Computed values

hexagonal Sc3Pd2AlGa3 (P-6, No. 174) by DFT-r2SCAN => average volume per atom 17.5 Å^3/atom
monoclinic FeCo4NiPd2 (Cm, No. 8) by PET-OMat-S (machine-learned potential) => average volume per atom 12.3 Å^3/atom